Computed values

LAK on r²SCAN geometries gives a Zn atom (bonded to 5 O; 3.86 Å from the defect) at interstitial H (charge +1; as a hydroxyl; nearest metals In at 2.3 Å, In at 2.5 Å, In at 2.6 Å, Zn at 2.7 Å and In at 2.8 Å) in amorphous In-Ga-Zn oxide (In:Ga:Zn = 3:2:1) (remark: such values missed their lab check; a learned potential made the glass) a ⁶⁷Zn NMR quadrupolar coupling parameter C_Q of 30.4 MHz.

HSE06 on r²SCAN geometries gives a Zn atom (bonded to 4 O; 3.90 Å from the defect) at an O vacancy (charge +2; the missing O was bonded to 1 In and 2 Zn; nearest metals Zn at 2.0 Å, In at 2.2 Å, Zn at 2.4 Å, Ga at 2.7 Å and Ga at 2.7 Å) in InGaZnO4 (amorphous) (remark: such values missed their lab check; a learned potential made the glass; the sign means little, as η is near 1) a ⁶⁷Zn NMR quadrupolar coupling parameter C_Q of -22.7 MHz.

HSE06 on r²SCAN geometries predicts that a Zn atom (bonded to 4 O; 3.75 Å from the defect) at interstitial H (charge -1; as H on metal; nearest metals Zn at 1.6 Å, Zn at 1.7 Å, In at 3.3 Å, Zn at 3.5 Å and In at 3.6 Å) in amorphous In-Zn oxide (In:Zn = 1:1) (remark: such values missed their lab check; a learned potential made the glass; usually not the lowest form at this charge) has a ⁶⁷Zn NMR quadrupolar coupling parameter C_Q of 18.0 MHz.

HSE06 on r²SCAN geometries predicts that a Zn atom (bonded to 4 O; 3.39 Å from the defect) at interstitial H (charge -1; as H on metal; nearest metals Zn at 1.6 Å, In at 2.2 Å, Zn at 2.4 Å, Zn at 3.1 Å and In at 3.3 Å) in a-InZnO (In:Zn = 1:2) (remark: such values missed their lab check; a learned potential made the glass; usually not the lowest form at this charge) has a ⁶⁷Zn NMR quadrupolar coupling parameter C_Q of 18.3 MHz.

HSE06 on r²SCAN geometries predicts that a Zn atom (bonded to 4 O; 3.57 Å from the defect) at an O vacancy holding one H (charge +1; as H on metal; the missing O was bonded to 4 In and 1 Zn; nearest metals Zn at 2.1 Å, In at 2.3 Å, In at 2.3 Å, In at 2.5 Å and In at 2.7 Å) in a-InZnO (In:Zn = 2:1) (remark: such values missed their lab check; a learned potential made the glass) has a ⁶⁷Zn NMR quadrupolar coupling parameter C_Q of -26.7 MHz.

r2SCAN gives a Zn atom (bonded to 4 O; 3.95 Å from the defect) at interstitial H (charge +1; as a hydroxyl; nearest metals Zn at 2.4 Å, Zn at 2.4 Å, Zn at 2.5 Å, Zn at 2.6 Å and Zn at 2.8 Å) in amorphous Ga-Zn oxide (Ga:Zn = 1:5) (remark: such values missed their lab check; a learned potential made the glass; includes a lasting rearrangement of the glass) a ⁶⁷Zn NMR quadrupolar coupling parameter C_Q of 35.3 MHz and an asymmetry parameter of the nuclear quadrupole interaction of 0.60.

r2SCAN predicts that a Zn atom (bonded to 4 O; 3.31 Å from the defect) at interstitial H (charge -1; as H on metal; nearest metals Zn at 1.6 Å, Ga at 2.1 Å, Ga at 2.4 Å, Zn at 3.0 Å and Zn at 3.1 Å) in a-GaZnO (Ga:Zn = 1:1) (remark: such values missed their lab check; a learned potential made the glass; usually not the lowest form at this charge) has a ⁶⁷Zn NMR quadrupolar coupling parameter C_Q of -15.6 MHz and an asymmetry parameter of the nuclear quadrupole interaction of 0.47.

r2SCAN gives a Zn atom (bonded to 4 O; 3.23 Å from the defect) at an O vacancy (charge +2; the missing O was bonded to 3 In; nearest metals In at 2.5 Å, In at 2.6 Å, In at 3.0 Å, Zn at 3.2 Å and Zn at 3.4 Å) in a-InGaZnO (In:Ga:Zn = 3:1:2) (remark: such values missed their lab check; a learned potential made the glass) a ⁶⁷Zn NMR quadrupolar coupling parameter C_Q of 21.8 MHz and an asymmetry parameter of the nuclear quadrupole interaction of 0.83.

r²SCAN with semicore states predicts that a Zn atom (bonded to 4 O at 1.88 to 2.13 Å) in a-InGaZnO (In:Ga:Zn = 2:3:1) (sample 4, generated by quenching, no defect introduced) (remark: such values missed their lab check; a learned potential made the glass; the sign means little, as η is near 1) has a ⁶⁷Zn NMR quadrupolar coupling parameter C_Q of 22.6 MHz.

LAK on r²SCAN geometries gives a Zn atom (bonded to 4 O at 1.94 to 2.03 Å) (the 3rd highest in coupling of 3 such) in amorphous In-Zn oxide (In:Zn = 1:5) (defect-free, quenched sample 6) (remark: such values missed their lab check; a learned potential made the glass) a ⁶⁷Zn NMR quadrupolar coupling parameter C_Q of 12.7 MHz.

LAK on r²SCAN geometries gives a Zn atom (bonded to 5 O at 1.99 to 2.20 Å) in a-GaZnO (Ga:Zn = 2:1) (sample 5, generated by quenching, no defect introduced) (remark: such values missed their lab check; a learned potential made the glass) a ⁶⁷Zn NMR quadrupolar coupling parameter C_Q of -11.6 MHz.

r2SCAN predicts that a Zn atom (bonded to 4 O; to 5 O without the defect; 2.25 Å from the defect) at an O vacancy holding two H (charge +2; as one H on metal and a hydroxyl; the missing O was bonded to 2 In and 2 Zn; nearest metals In at 1.9 Å, Zn at 2.1 Å, Zn at 2.2 Å, In at 2.6 Å and Zn at 3.7 Å) in a-InGaZnO (In:Ga:Zn = 5:1:3) (remark: such values missed their lab check; a learned potential made the glass) has a ⁶⁷Zn NMR quadrupolar coupling parameter C_Q of 12.3 MHz and an asymmetry parameter of the nuclear quadrupole interaction of 0.33.

LAK on r²SCAN geometries predicts that a Zn atom (bonded to 4 O at 1.94 to 2.05 Å) in a-InGaZnO (In:Ga:Zn = 2:1:3) (sample 5, generated by quenching, no defect introduced) (remark: such values missed their lab check; a learned potential made the glass) has a ⁶⁷Zn NMR quadrupolar coupling parameter C_Q of -14.1 MHz.

LAK on r²SCAN geometries gives a Zn atom (bonded to 4 O; 3.69 Å from the defect) at interstitial H (charge -1; as a hydroxyl; nearest metals Zn at 2.3 Å, Zn at 2.5 Å, Zn at 2.5 Å, Zn at 2.6 Å and Zn at 2.9 Å) in a-InGaZnO (In:Ga:Zn = 1:1:4) (remark: such values missed their lab check; a learned potential made the glass; metals trap two of the electrons, and in HSE06 such forms are almost never as stable as charge +1; includes a lasting rearrangement of the glass) a ⁶⁷Zn NMR quadrupolar coupling parameter C_Q of 8.1 MHz.

LAK on r²SCAN geometries predicts that a Zn atom (bonded to 4 O at 1.85 to 2.09 Å) in a-GaZnO (Ga:Zn = 1:2) (sample 5, generated by quenching, no defect introduced) (remark: such values missed their lab check; a learned potential made the glass) has a ⁶⁷Zn NMR quadrupolar coupling parameter C_Q of 27.9 MHz.

r²SCAN with semicore states predicts that a Zn atom (bonded to 4 O at 1.89 to 2.02 Å) in amorphous In-Ga-Zn oxide (In:Ga:Zn = 2:1:2) (defect-free, quenched sample 5) (remark: such values missed their lab check; a learned potential made the glass; the sign means little, as η is near 1) has a ⁶⁷Zn NMR quadrupolar coupling parameter C_Q of -17.1 MHz.

LAK on r²SCAN geometries gives a Zn atom (bonded to 4 O; 2.73 Å from the defect) at interstitial H (charge +1; as a hydroxyl; nearest metals Ga at 2.2 Å, Zn at 2.3 Å, Zn at 2.3 Å, Zn at 2.7 Å and Zn at 2.8 Å) in a-InGaZnO (In:Ga:Zn = 1:3:6) (remark: such values missed their lab check; a learned potential made the glass; includes a lasting rearrangement of the glass) a ⁶⁷Zn NMR quadrupolar coupling parameter C_Q of 24.3 MHz.

r2SCAN gives a Zn atom (neighbours O at 1.90, 1.98 and 1.98 Å; H at 1.67 Å; nearest metal Zn at 2.82 Å; 1.67 Å from the defect) at an O vacancy holding one H (charge +1; as H on metal; the missing O was bonded to 1 In and 3 Zn; nearest metals Zn at 1.8 Å, In at 2.1 Å, Zn at 2.5 Å, Zn at 2.6 Å and Zn at 2.9 Å) in a-InZnO (In:Zn = 1:3) (remark: such values missed their lab check; a learned potential made the glass) a ⁶⁷Zn NMR quadrupolar coupling parameter C_Q of -14.1 MHz and an asymmetry parameter of the nuclear quadrupole interaction of 0.80.

r²SCAN with semicore states gives a Zn atom (bonded to 4 O at 1.97 to 2.07 Å) in a-InGaZnO (In:Ga:Zn = 1:4:1) (sample 3, generated by quenching, no defect introduced) (remark: such values missed their lab check; a learned potential made the glass) a ⁶⁷Zn NMR quadrupolar coupling parameter C_Q of -11.9 MHz.

LAK on r²SCAN geometries predicts that a Zn atom (bonded to 5 O; to 6 O without the defect; 2.72 Å from the defect) at interstitial H (charge -1; as a hydroxyl; nearest metals Ga at 2.4 Å, Ga at 2.6 Å, Zn at 2.7 Å, Ga at 3.0 Å and Ga at 3.2 Å) in amorphous Ga-Zn oxide (Ga:Zn = 5:1) (remark: such values missed their lab check; a learned potential made the glass; metals trap two of the electrons; includes a lasting rearrangement of the glass) has a ⁶⁷Zn NMR quadrupolar coupling parameter C_Q of 20.3 MHz.

r2SCAN predicts that a Zn atom (bonded to 4 O; 2.81 Å from the defect) at interstitial H (charge +1; as a hydroxyl; nearest metals Ga at 2.4 Å, In at 2.6 Å, In at 2.7 Å, Zn at 2.8 Å and In at 3.0 Å) in amorphous In-Ga-Zn oxide (In:Ga:Zn = 3:1:1) (remark: such values missed their lab check; a learned potential made the glass) has a ⁶⁷Zn NMR quadrupolar coupling parameter C_Q of 11.8 MHz and an asymmetry parameter of the nuclear quadrupole interaction of 0.75.

LAK on r²SCAN geometries gives a Zn atom (bonded to 4 O; 3.07 Å from the defect) at an O vacancy with one H 3.1 Å away (charge -1; as H on metal; the missing O was bonded to 2 Ga and 1 Zn; the metals nearest to the vacant site are In at 1.8 Å, Zn at 2.1 Å, Ga at 2.7 Å, In at 3.0 Å and Ga at 3.1 Å) in a-InGaZnO (In:Ga:Zn = 1:1:2) (remark: such values missed their lab check; a learned potential made the glass; it may ionize in a larger cell; metals trap two of the electrons, and in HSE06 such forms are almost never as stable as charge +1) a ⁶⁷Zn NMR quadrupolar coupling parameter C_Q of -18.5 MHz.

r2SCAN gives a Zn atom (bonded to 5 O; to 4 O without the defect; 3.60 Å from the defect) at interstitial H (charge -1; as a hydroxyl; nearest metals Ga at 2.5 Å, Ga at 2.5 Å, Ga at 2.8 Å, In at 2.8 Å and In at 3.0 Å) in a-InGaZnO (In:Ga:Zn = 1:2:1) (remark: such values missed their lab check; a learned potential made the glass; it may ionize in a larger cell; metals trap two of the electrons, and in HSE06 such forms are almost never as stable as charge +1; includes a lasting rearrangement of the glass) a ⁶⁷Zn NMR quadrupolar coupling parameter C_Q of 18.9 MHz and an asymmetry parameter of the nuclear quadrupole interaction of 0.85.

LAK on r²SCAN geometries gives a Zn atom (bonded to 5 O at 2.02 to 2.13 Å) in a-InGaZnO (In:Ga:Zn = 5:1:6) (sample 7, generated by quenching, no defect introduced) (remark: such values missed their lab check; a learned potential made the glass) a ⁶⁷Zn NMR quadrupolar coupling parameter C_Q of 23.8 MHz.